Calculated properties

At the RPBE level, interstitial N at the coherent interface of C54 TiSi2(001) with O-terminated α-quartz SiO2(0001) (one solute atom per 0.59 nm², matched at 1:1 surface cells, rotated by 0.1°, SiO2 strained by -2.9% and -3.4%, with a the shortest axis and c the longest) (remark: the same calculation in r2SCAN missed its lab check; an idealized interface, with no sites tried inside the SiO2; the conductor would break within itself first; the fracture surfaces are metastable; the bare oxygen-rich face may have a lower form) shows an effect of solute on work of separation, per solute atom, Rice-Wang (positive = cohesion-enhancing, negative = embrittling), TiSi2-side fracture surface carrying the solute of -0.38 eV.
According to HSE06, the Si–C complex (Si_C–C_Si) in 4H-carborundum (4H polytype, charge +1, spin 1/2, on the hexagonal site of C and the quasi-cubic site of Si, about Cs symmetry, nucleus: Si with 4 C at 1.88 to 1.90 Å, 4.84 Å from the atom with the most spin, mean of 2 alike) has a spin density integrated over the atom's Voronoi cell of 0.017 electrons, a s-projected spin magnetization within the atom's PAW sphere of -0.001 electrons, a p-orbital spin population in the atom's PAW sphere of 0.010 electrons and an integrated d spin density inside the atomic PAW sphere of 0.006 electrons.
At the TASK on r²SCAN geometries level, InSb (F-43m) with Ge on 6.25% of the Sb sites (9.0×10²⁰ cm⁻³) (periodic array of neutral dopants, at the undoped r2SCAN+rVV10 lattice, no spin-orbit coupling) (remark: the same calculation in HSE06 missed its lab check) shows a theoretical bandgap shift upon doping, measured between the host-like band edges of -0.060 eV.
According to ωB97M-V/SMD//B3LYP-D4, transition state 1 of the aqueous SiF3-N(SiH3)2 + H3PO4 reaction (Si-N cleavage, silicon nitride cluster model) (2 further explicit waters, etchant at 1 mol/L, associative path; at this point: Si-O forms) has a Wiberg bond index of the Si–N bond to the leaving group of 0.83, an IAO-derived charge of the silicon center of 2.03 e, a leaving N atom charge (IAO) of -1.34 e and a Wiberg bond order of the Si–O bond being formed of 0.12.
At the r2SCAN level, O-site N in amorphous Ga-Zn mixed oxide ([Ga]:[Zn] = 2:1) (Fermi level at the conduction band minimum, against ½N2 and ½O2) (remark: a learned potential made the glass; not checked against measurements, and a related check on crystals missed) shows a formation energy standard deviation among defect sites, charge +1 of 0.34 eV and a formation energy standard deviation among defect sites, charge -1 of 0.32 eV.
According to binary-encounter-Bethe (BEB) theory on G0W0 levels//ωB97X-D3(BJ), gaseous LaHEt2 (name: diethylhydridolanthanum) (remark: not checked against measurements) has a total electron-impact ionization cross section at 8 eV of 0.0275 Å², a total electron-impact ionization cross section at 10 eV of 1.54 Å², a total electron-impact ionization cross section at 12 eV of 3.04 Å², a total electron-impact ionization cross section at 15 eV of 5.60 Å², a total electron-impact ionization cross section at 20 eV of 9.99 Å² and a total electron-impact ionization cross section at 30 eV of 15.7 Å².
According to RPBE ΔSCF on r²SCAN+rVV10 geometries, an N atom (in C12H33HfN4, which has no bond to the surface; bonded to 2 C and Hf; one of 3 alike) of reacted Hf(NEtMe)4 (turned into C12H33HfN4 (with H from the slab, with no bond to the surface)) on Ru(0001) surface with a monolayer of hydrogen adsorbed at fcc hollow sites (coverage 0.63 per nm²) (remark: not checked against measurements; other products may be lower; the hole is probably overscreened in this small cell) has a core-level N 1s binding-energy shift (relative to N bonded to 2 C and Hf in gaseous Hf(NEtMe)4, after adding the adsorbate-free surface's work function) of 1.10 eV.
At the HSE06 on r²SCAN+rVV10 geometries level, polar orthorhombic ZrO2 (space group Pca2_1) with 6.25% of the cations replaced by La and 6.25% by Ta ((001) film at -2% biaxial strain, one quasi-random Zr28La2Ta2O64 cell, uniform polarization reversal with oxygen crossing the cation planes, through Pbcm) (remark: not checked against measurements) shows a polarization switching barrier of 131.9 meV per formula unit.
At the HSE06-D3(BJ) on r²SCAN+rVV10 geometries level, a free-standing 1H-WSe2 monolayer with one top-face Se monovacancy and a single S atom on the sheet (remark: r2SCAN+rVV10 missed the one such barrier measured; bonds of the sheet break open; the atom probably desorbs more easily than it passes; partly strain, at r2SCAN+rVV10's lattice constant) shows an E_b (from above, from the landing site) of 7.55 eV and an E_b (from below, from the landing site) of 2.41 eV.
At the harmonic transition-state theory on r²SCAN+rVV10//rev-vdW-DF2 level, the reaction Co(iPr-amd)2* → Co(CH3CH(CH3)NC(CH2)NCH(CH3)CH3)(iPr-amd)* + H* on Si-terminated CoSi2(111) precovered with 6.1 Co per nm² (1.49 nm² cell, iPr-amd: N,N'-diisopropylacetamidinate) (remark: the same calculation in rev-vdW-DF2 missed its lab check on clean surfaces' barriers; the program warned about an electronic state; may include the slab's own magnetism; may be too fast, as any rise to the separated fragments isn't counted; may be bound too weakly, as this method favours another spin) shows a log10 of the rate constant of the forward reaction in s⁻¹ at 200 °C of 4.0, a log10 of the rate constant of the forward reaction in s⁻¹ at 300 °C of 5.3 and a log10 of the rate constant of the forward reaction in s⁻¹ at 400 °C of 6.2.
At the RPBE on rescaled rev-vdW-DF2 geometries level, outward diffusion of F at the Cu(100) surface (the most weakly bound atom of an adsorbed layer of 10.2 F atoms/nm² (6 per cell), with the others left on the surface, from its most stable site 2.15 to 4.3 Å deep to that on the surface) (remark: not checked against measurements; a host atom moved far off its site; metastable, as a structure with a displaced host atom lies lower; a lower route may have been missed; the saddle leads to a state with another adatom moved; not the effective barrier, as the route passes a lower minimum that would trap the atom) shows a saddle-point energy relative to the initial site, ZPE not included of 0.04 eV.
According to HSE06 on r²SCAN+rVV10 geometries, an antiparallel bilayer of GaSe-type AlSe on GaSe in AbbA BaaB stacking (sites lettered from the bottom, anions in capitals, strained to a common lattice) (remark: not checked against measurements) has an energy of the top of the valence band measured from the vacuum level on the upper side, at 0.18 of the distance from Γ to K of -6.039 eV, a layer 1 character of the valence-band maximum (bottom layer = 1) of 60 %, a layer 2 character of the valence-band maximum (bottom layer = 1) of 40 %, a CBM at M vs. vacuum (top surface) of -3.725 eV, a projected weight of the lowest-energy conduction band state on layer 1 from the bottom of 11 % and a projected weight of the lowest-energy conduction band state on layer 2 from the bottom of 89 %.
At the RPBE//r²SCAN+rVV10 level, the etch step *AsH2 + *AsH → *As + AsH3(g) (AsH3 forming from AsH2 and a neighbouring AsH; once the site has reacted with 3 HF) on clean (110) facet of GaAs (1.35 nm² cell) (remark: not checked against measurements; the initial surface may have a lower form; the product's form varies between like surfaces; the reference surface relaxed to a lower form) shows a reaction energy E_rxn with the separated products as the final state of 0.17 eV and an E(adsorbed products) − E(reactants), before desorption of -0.15 eV.
According to HSE06 on r²SCAN geometries, a Zn atom (bonded to 4 O; 2.05 Å from the defect) at an O vacancy (charge +2; the missing O was bonded to 4 Zn; nearest metals Zn at 2.0 Å, Zn at 2.1 Å, Zn at 2.3 Å, Zn at 2.5 Å and Zn at 3.3 Å) in amorphous InZnO_x (In/Zn = 1/5) (remark: such values missed their lab check; a learned potential made the glass; includes a lasting rearrangement of the glass) has a C_Q(⁶⁷Zn) of 18.5 MHz.
At the DLPNO-CCSD(T)/CBS//B3LYP-D4 plus ωB97M-V/SMD solvation level, the aqueous reaction S(O)2(OH)(OOH) + H16OSi10 (SMILES O[SiH]1[SiH]2[SiH2][SiH]3[SiH2][SiH]([SiH2]2)[SiH2][SiH]1[SiH2]3) → H2SO4 + H16O2Si10 (SMILES O[SiH]1O[SiH]2[SiH2][SiH]3[SiH2][SiH]([SiH2]2)[SiH2][SiH]1[SiH2]3) (undissociated molecules at 1 mol/L in pure water, no explicit solvent) (remark: checked against only a few measurements) shows a reaction free energy at 25 °C of -524.0 kJ mol⁻¹.
At the rev-vdW-DF2 level, an ordered monolayer of the phosphonic acid C12H27O3P (R-PO(OH)2 → RPO3H* + ½ H2, R = dodecyl) on (111) face of bare platinum (5 molecules per nm², 1 per cell) (remark: not checked against measurements) shows a Φ_bare of 5.99 eV.
At the HSE06-D3(BJ)//r²SCAN+rVV10 with a ωB97M-V cluster correction level, the etch step (*NH)SiF2(CH3) + H2O(g) → *NH2 + SiF2(CH3)(OH)(g) (H2O breaking the last Si-N back bond) on hydroxylated α-cristobalite SiO2(101) (4.9 OH/nm², single silanols) (1.63 nm² cell) (remark: not checked against measurements) shows a reactant adsorption energy (negative if bound) of -0.65 eV, a ΔE_rxn with reactants and products at infinite separation of -0.18 eV, a final-state energy relative to the separated reactants (products still adsorbed) of -0.64 eV and a desorption energy of the gas-phase product of 0.45 eV.
According to HSE06 at r²SCAN's lattice, a H interstitial defect in c-boron nitride (charge 0, C3v symmetry) has a length of the H–N bond at the defect center in a supercell of 96 lattice sites with single-k-point sampling of 1.051 Å and a hydrogen–nitrogen contact distance to the closest acceptor in front of the defect's H (supercell of 96 sites, single-k-point sampling) of 2.066 Å.
At the DD-RSH-CAM level, Er incorporated on the Bi sublattice in rhombohedral dibismuth triselenide (#166) shows a minimum Er–Se interatomic distance in charge state 0 of 2.85 Å and an off-center displacement of Er (charge state 0) of 0.15 Å.
At the r2SCAN level, Sb migration by the vacancy mechanism in TiN (Fm-3m) (on N's site, paired with a vacancy of N) shows a Q_B(Sb, TS) from Bader charge analysis of -0.95 e, a magnetic moment of Sb at the transition state of 0 μB, a transition-state relaxation volume of 28.4 Å^3, a minimum Sb-Ti distance at the transition state of 2.38 Å and a minimum Sb-N distance at the transition state of 2.63 Å.
At the r²SCAN ΔSCF on HSE06 geometries level, a C atom (bonded to 1 H at 1.09 Å and 3 Si at 1.86 to 1.87 Å; bonded to the added H; 3.9 Å into the 4H-SiC from the interface at the Si face (0001) of 4H-SiC) at a Si vacancy with added 2 H (charge 0; 3.0 Å into the 4H-SiC from the interface at the Si face (0001) of 4H-SiC) in a stack of SiO2/4H-SiC stack with (0001) and (000-1) interfaces (remark: atoms' shifts narrowly missed their lab check; one small model of the interface) shows a C 1s CLS vs. the same atom with the defect absent of 0.05 eV.
According to r2SCAN, an O atom (bonded to 3 In and 1 Zn; 2.87 Å from the defect) at interstitial H (charge +1; as a hydroxyl; nearest metals Zn at 2.4 Å, Zn at 2.5 Å, Zn at 2.5 Å, In at 2.8 Å and Zn at 2.9 Å) in amorphous InZnO_x (In/Zn = 2/1) (remark: not checked against measurements; a learned potential made the glass; without the cell's charged background, about 0.2 eV higher per unit of positive charge; with the core hole its sign may differ) has an initial-state ΔBE(O 1s) vs. the O mean in the defect-free film of 0.12 eV and an initial-state chemical shift of the O 1s XPS binding energy from the same atom's defect-free value of 0.14 eV.
At the rev-vdW-DF2 level, an ordered monolayer of the phosphonic acid C4H11O3P (R-PO(OH)2 → RPO3H* + ½ H2, R = butyl) on (0001) face of bare titanium (4.49 molecules per nm², 1 per cell) (remark: not checked against measurements; r2SCAN+rVV10's magnetism here may be an artefact) shows a Φ_bare of 4.59 eV.
At the rev-vdW-DF2//r²SCAN+rVV10 level, SiHCl3 on Si0.5Ge0.5(100) with Si–OH and Ge–H on every dimer, arranged on alternate sides of the row (coverage 0.82 per nm², reacted: split into SiOHCl3 (with OH from the surface, unbound) and H (on Si), 1 Si-H bond opened) (remark: not checked against measurements; one random arrangement of the alloy; other products may be lower) shows a reactive adsorption energy relative to the gas-phase molecule (negative = exothermic) of -0.90 eV.